First-principles data

When the gas-phase reaction [GaH2(OEt)]2 → 2 GaH2(OEt) is calculated with a collision-limit estimate on CCSD(T)//PBE0-D3(BJ) (remark: not checked against measurements), the log10 of the upper-bound first-order rate constant (s⁻¹) in the high-pressure limit at 200 °C is -1.6, the log10 of the upper-bound first-order rate constant (s⁻¹) in the high-pressure limit at 300 °C is 2.2 and the log10 of the upper-bound first-order rate constant (s⁻¹) in the high-pressure limit at 400 °C is 4.8. When the gas-phase reaction AuMe(thf) → AuMe + THF (thf: tetrahydrofuran) is calculated with a collision-limit estimate on r2SCAN-D4//PBE0-D3(BJ) (remark: not checked against measurements), the log10 of the upper-bound first-order rate constant (s⁻¹) in the high-pressure limit at 200 °C is 7.9, the log10 of the upper-bound first-order rate constant (s⁻¹) in the high-pressure limit at 300 °C is 9.6 and the log10 of the upper-bound first-order rate constant (s⁻¹) in the high-pressure limit at 400 °C is 10.8. When the gas-phase reaction Ga(NHtBu)3 → Ga(NHtBu)2 + NHtBu is calculated with a collision-limit estimate on ωB97M-V//PBE0-D3(BJ) (remark: not checked against measurements), the log10 of the upper-bound first-order rate constant (s⁻¹) in the high-pressure limit at 200 °C is -17.2, the log10 of the upper-bound first-order rate constant (s⁻¹) in the high-pressure limit at 300 °C is -10.5 and the log10 of the upper-bound first-order rate constant (s⁻¹) in the high-pressure limit at 400 °C is -5.8. When the gas-phase reaction Zn(nBu)Cl → ZnCl + nBu is calculated with a collision-limit estimate on PBE0-D3(BJ) (remark: not checked against measurements), the log10 of the upper-bound first-order rate constant (s⁻¹) in the high-pressure limit at 200 °C is -12.2, the log10 of the upper-bound first-order rate constant (s⁻¹) in the high-pressure limit at 300 °C is -6.8 and the log10 of the upper-bound first-order rate constant (s⁻¹) in the high-pressure limit at 400 °C is -3.0. We ran a collision-limit estimate on PBE0-D3(BJ) on the gas-phase reaction TaCl4 → TaCl3 + Cl (remark: not checked against measurements; a ground state's spin is unsure) and found that its log10 of the upper-bound first-order rate constant (s⁻¹) in the high-pressure limit at 200 °C is -31.1, its log10 of the upper-bound first-order rate constant (s⁻¹) in the high-pressure limit at 300 °C is -22.9 and its log10 of the upper-bound first-order rate constant (s⁻¹) in the high-pressure limit at 400 °C is -17.1. We ran a collision-limit estimate on ωB97M-V//PBE0-D3(BJ) on the gas-phase reaction BCl2(NSi2H6) → BCl2 + NSi2H6 (NSi2H6: disilylamido) (remark: not checked against measurements) and found that its log10 of the upper-bound first-order rate constant (s⁻¹) in the high-pressure limit at 200 °C is -43.0, its log10 of the upper-bound first-order rate constant (s⁻¹) in the high-pressure limit at 300 °C is -32.0 and its log10 of the upper-bound first-order rate constant (s⁻¹) in the high-pressure limit at 400 °C is -24.3. We ran a collision-limit estimate on ωB97M-V//PBE0-D3(BJ) on the gas-phase reaction Ir(Me-amd)(chd) → Ir(Me-amd) + chd (Me-amd: N,N'-dimethylacetamidinato, chd: 1,3-cyclohexadiene) (remark: not checked against measurements) and found that its log10 of the upper-bound first-order rate constant (s⁻¹) in the high-pressure limit at 200 °C is -23.6, its log10 of the upper-bound first-order rate constant (s⁻¹) in the high-pressure limit at 300 °C is -15.9 and its log10 of the upper-bound first-order rate constant (s⁻¹) in the high-pressure limit at 400 °C is -10.4. We ran a collision-limit estimate on r2SCAN-D4//PBE0-D3(BJ) on the gas-phase reaction MoF(OH)4 → MoF(OH)3 + OH (remark: not checked against measurements) and found that its log10 of the upper-bound first-order rate constant (s⁻¹) in the high-pressure limit at 200 °C is -21.2, its log10 of the upper-bound first-order rate constant (s⁻¹) in the high-pressure limit at 300 °C is -14.4 and its log10 of the upper-bound first-order rate constant (s⁻¹) in the high-pressure limit at 400 °C is -9.6. When the gas-phase reaction TaCl4(SH) → TaCl4 + SH is calculated with a collision-limit estimate on r2SCAN-D4//PBE0-D3(BJ) (remark: not checked against measurements), the log10 of the upper-bound first-order rate constant (s⁻¹) in the high-pressure limit at 200 °C is -13.2, the log10 of the upper-bound first-order rate constant (s⁻¹) in the high-pressure limit at 300 °C is -7.8 and the log10 of the upper-bound first-order rate constant (s⁻¹) in the high-pressure limit at 400 °C is -4.0. We ran a collision-limit estimate on ωB97M(2)//PBE0-D3(BJ) on the gas-phase reaction RhCp(C2H4)(CO) → RhCp(C2H4) + CO (remark: not checked against measurements) and found that its log10 of the upper-bound first-order rate constant (s⁻¹) in the high-pressure limit at 200 °C is -5.8, its log10 of the upper-bound first-order rate constant (s⁻¹) in the high-pressure limit at 300 °C is -1.6 and its log10 of the upper-bound first-order rate constant (s⁻¹) in the high-pressure limit at 400 °C is 1.2. We ran a collision-limit estimate on ωB97M(2)//PBE0-D3(BJ) on the gas-phase reaction SnHCl3 → SnCl3 + H (remark: not checked against measurements) and found that its log10 of the upper-bound first-order rate constant (s⁻¹) in the high-pressure limit at 200 °C is -15.9, its log10 of the upper-bound first-order rate constant (s⁻¹) in the high-pressure limit at 300 °C is -10.2 and its log10 of the upper-bound first-order rate constant (s⁻¹) in the high-pressure limit at 400 °C is -6.2. When the gas-phase reaction [Bi(OMe)3]2 → 2 Bi(OMe)3 is calculated with a collision-limit estimate on CCSD(T)//PBE0-D3(BJ) (remark: not checked against measurements), the log10 of the upper-bound first-order rate constant (s⁻¹) in the high-pressure limit at 200 °C is 9.9, the log10 of the upper-bound first-order rate constant (s⁻¹) in the high-pressure limit at 300 °C is 11.6 and the log10 of the upper-bound first-order rate constant (s⁻¹) in the high-pressure limit at 400 °C is 12.8. We ran a collision-limit estimate on ωB97M-V//PBE0-D3(BJ) on the gas-phase reaction Rh(allyl)(chd) → Rh(allyl) + chd (chd: 1,3-cyclohexadiene) (remark: not checked against measurements) and found that its log10 of the upper-bound first-order rate constant (s⁻¹) in the high-pressure limit at 200 °C is -5.6, its log10 of the upper-bound first-order rate constant (s⁻¹) in the high-pressure limit at 300 °C is -1.2 and its log10 of the upper-bound first-order rate constant (s⁻¹) in the high-pressure limit at 400 °C is 1.8. When the gas-phase reaction WF(OH)5 → W(OH)5 + F is calculated with a collision-limit estimate on ωB97M-V//PBE0-D3(BJ) (remark: not checked against measurements), the log10 of the upper-bound first-order rate constant (s⁻¹) in the high-pressure limit at 200 °C is -29.1, the log10 of the upper-bound first-order rate constant (s⁻¹) in the high-pressure limit at 300 °C is -21.0 and the log10 of the upper-bound first-order rate constant (s⁻¹) in the high-pressure limit at 400 °C is -15.3. We ran a collision-limit estimate on CCSD(T)//PBE0-D3(BJ) on the gas-phase reaction GeEtCl3 → GeCl3 + Et (remark: not checked against measurements) and found that its log10 of the upper-bound first-order rate constant (s⁻¹) in the high-pressure limit at 200 °C is -16.4, its log10 of the upper-bound first-order rate constant (s⁻¹) in the high-pressure limit at 300 °C is -10.1 and its log10 of the upper-bound first-order rate constant (s⁻¹) in the high-pressure limit at 400 °C is -5.7. We ran a collision-limit estimate on PBE0-D3(BJ) on the gas-phase reaction Pt(MeCp)Me3 → PtMe3 + MeCp (remark: not checked against measurements) and found that its log10 of the upper-bound first-order rate constant (s⁻¹) in the high-pressure limit at 200 °C is -11.0, its log10 of the upper-bound first-order rate constant (s⁻¹) in the high-pressure limit at 300 °C is -5.4 and its log10 of the upper-bound first-order rate constant (s⁻¹) in the high-pressure limit at 400 °C is -1.5. We ran a collision-limit estimate on r2SCAN-D4//PBE0-D3(BJ) on the gas-phase reaction PH2 → PH + H (remark: not checked against measurements) and found that its log10 of the upper-bound first-order rate constant (s⁻¹) in the high-pressure limit at 200 °C is -19.6, its log10 of the upper-bound first-order rate constant (s⁻¹) in the high-pressure limit at 300 °C is -13.4 and its log10 of the upper-bound first-order rate constant (s⁻¹) in the high-pressure limit at 400 °C is -9.1. We ran a collision-limit estimate on ωB97M-V//PBE0-D3(BJ) on the gas-phase reaction AlMe(OMe)2 → Al(OMe)2 + Me (remark: not checked against measurements) and found that its log10 of the upper-bound first-order rate constant (s⁻¹) in the high-pressure limit at 200 °C is -22.5, its log10 of the upper-bound first-order rate constant (s⁻¹) in the high-pressure limit at 300 °C is -15.4 and its log10 of the upper-bound first-order rate constant (s⁻¹) in the high-pressure limit at 400 °C is -10.5. We ran a collision-limit estimate on ωB97M(2)//PBE0-D3(BJ) on the gas-phase reaction Sn(NHtBu)4 → Sn(NHtBu)3 + NHtBu (remark: not checked against measurements) and found that its log10 of the upper-bound first-order rate constant (s⁻¹) in the high-pressure limit at 200 °C is -10.1, its log10 of the upper-bound first-order rate constant (s⁻¹) in the high-pressure limit at 300 °C is -4.7 and its log10 of the upper-bound first-order rate constant (s⁻¹) in the high-pressure limit at 400 °C is -0.9. We ran a collision-limit estimate on r2SCAN-D4//PBE0-D3(BJ) on the gas-phase reaction Ir(MeCp)(cod) → Ir(MeCp) + cod (cod: 1,5-cyclooctadiene) (remark: not checked against measurements) and found that its log10 of the upper-bound first-order rate constant (s⁻¹) in the high-pressure limit at 200 °C is -32.7, its log10 of the upper-bound first-order rate constant (s⁻¹) in the high-pressure limit at 300 °C is -23.2 and its log10 of the upper-bound first-order rate constant (s⁻¹) in the high-pressure limit at 400 °C is -16.6. We ran a collision-limit estimate on PBE0-D3(BJ) on the gas-phase reaction Pd(iPrCp)2 → Pd(iPrCp) + iPrCp (remark: not checked against measurements; a ground state's spin is unsure) and found that its log10 of the upper-bound first-order rate constant (s⁻¹) in the high-pressure limit at 200 °C is -6.3, its log10 of the upper-bound first-order rate constant (s⁻¹) in the high-pressure limit at 300 °C is -1.5 and its log10 of the upper-bound first-order rate constant (s⁻¹) in the high-pressure limit at 400 °C is 1.9. When the gas-phase reaction MgCp2 → MgCp + Cp is calculated with a collision-limit estimate on PBE0-D3(BJ) (remark: not checked against measurements), the log10 of the upper-bound first-order rate constant (s⁻¹) in the high-pressure limit at 200 °C is -16.4, the log10 of the upper-bound first-order rate constant (s⁻¹) in the high-pressure limit at 300 °C is -10.1 and the log10 of the upper-bound first-order rate constant (s⁻¹) in the high-pressure limit at 400 °C is -5.7. When the gas-phase reaction HfCp2(OH)2 → HfCp2(OH) + OH is calculated with a collision-limit estimate on ωB97M(2)//PBE0-D3(BJ) (remark: not checked against measurements), the log10 of the upper-bound first-order rate constant (s⁻¹) in the high-pressure limit at 200 °C is -33.0, the log10 of the upper-bound first-order rate constant (s⁻¹) in the high-pressure limit at 300 °C is -24.0 and the log10 of the upper-bound first-order rate constant (s⁻¹) in the high-pressure limit at 400 °C is -17.7. When the gas-phase reaction SnF4(NH3) → SnF4 + NH3 is calculated with a collision-limit estimate on r2SCAN-D4//PBE0-D3(BJ) (remark: not checked against measurements), the log10 of the upper-bound first-order rate constant (s⁻¹) in the high-pressure limit at 200 °C is 3.8, the log10 of the upper-bound first-order rate constant (s⁻¹) in the high-pressure limit at 300 °C is 6.1 and the log10 of the upper-bound first-order rate constant (s⁻¹) in the high-pressure limit at 400 °C is 7.7. When the gas-phase reaction AlCl3(NH2Me) → AlCl3 + MeNH2 is calculated with a collision-limit estimate on r2SCAN-D4//PBE0-D3(BJ) (remark: not checked against measurements), the log10 of the upper-bound first-order rate constant (s⁻¹) in the high-pressure limit at 200 °C is -1.2, the log10 of the upper-bound first-order rate constant (s⁻¹) in the high-pressure limit at 300 °C is 2.2 and the log10 of the upper-bound first-order rate constant (s⁻¹) in the high-pressure limit at 400 °C is 4.5. When the gas-phase reaction InMeCl2 → InMeCl + Cl is calculated with a collision-limit estimate on r2SCAN-D4//PBE0-D3(BJ) (remark: not checked against measurements), the log10 of the upper-bound first-order rate constant (s⁻¹) in the high-pressure limit at 200 °C is -24.5, the log10 of the upper-bound first-order rate constant (s⁻¹) in the high-pressure limit at 300 °C is -17.2 and the log10 of the upper-bound first-order rate constant (s⁻¹) in the high-pressure limit at 400 °C is -12.0. We ran a collision-limit estimate on r2SCAN-D4//PBE0-D3(BJ) on the gas-phase reaction BiMe2Br → BiMe2 + Br (remark: not checked against measurements) and found that its log10 of the upper-bound first-order rate constant (s⁻¹) in the high-pressure limit at 200 °C is -14.8, its log10 of the upper-bound first-order rate constant (s⁻¹) in the high-pressure limit at 300 °C is -9.5 and its log10 of the upper-bound first-order rate constant (s⁻¹) in the high-pressure limit at 400 °C is -5.7. When the gas-phase reaction Si(SiMe3)Cl3 → SiCl3 + SiMe3 is calculated with a collision-limit estimate on ωB97M-V//PBE0-D3(BJ) (remark: not checked against measurements), the log10 of the upper-bound first-order rate constant (s⁻¹) in the high-pressure limit at 200 °C is -19.6, the log10 of the upper-bound first-order rate constant (s⁻¹) in the high-pressure limit at 300 °C is -12.8 and the log10 of the upper-bound first-order rate constant (s⁻¹) in the high-pressure limit at 400 °C is -7.9. We ran a collision-limit estimate on PBE0-D3(BJ) on the gas-phase reaction SiMe3(OSiH3) → SiMe3 + OSiH3 (remark: not checked against measurements) and found that its log10 of the upper-bound first-order rate constant (s⁻¹) in the high-pressure limit at 200 °C is -41.1, its log10 of the upper-bound first-order rate constant (s⁻¹) in the high-pressure limit at 300 °C is -30.7 and its log10 of the upper-bound first-order rate constant (s⁻¹) in the high-pressure limit at 400 °C is -23.3. When the gas-phase reaction TaF4(NMe2) → TaF3(NMe2) + F is calculated with a collision-limit estimate on ωB97M(2)//PBE0-D3(BJ) (remark: not checked against measurements), the log10 of the upper-bound first-order rate constant (s⁻¹) in the high-pressure limit at 200 °C is -47.5, the log10 of the upper-bound first-order rate constant (s⁻¹) in the high-pressure limit at 300 °C is -36.2 and the log10 of the upper-bound first-order rate constant (s⁻¹) in the high-pressure limit at 400 °C is -28.2. When the gas-phase reaction AlF3(C2H4) → AlF3 + C2H4 is calculated with a collision-limit estimate on ωB97M-V//PBE0-D3(BJ) (remark: not checked against measurements), the log10 of the upper-bound first-order rate constant (s⁻¹) in the high-pressure limit at 200 °C is 8.9, the log10 of the upper-bound first-order rate constant (s⁻¹) in the high-pressure limit at 300 °C is 10.2 and the log10 of the upper-bound first-order rate constant (s⁻¹) in the high-pressure limit at 400 °C is 11.1. When the gas-phase reaction Te(SiH3)Cl → TeCl + SiH3 is calculated with a collision-limit estimate on ωB97M-V//PBE0-D3(BJ) (remark: not checked against measurements; spin-orbit coupling is treated only roughly), the log10 of the upper-bound first-order rate constant (s⁻¹) in the high-pressure limit at 200 °C is -9.9, the log10 of the upper-bound first-order rate constant (s⁻¹) in the high-pressure limit at 300 °C is -5.2 and the log10 of the upper-bound first-order rate constant (s⁻¹) in the high-pressure limit at 400 °C is -1.9.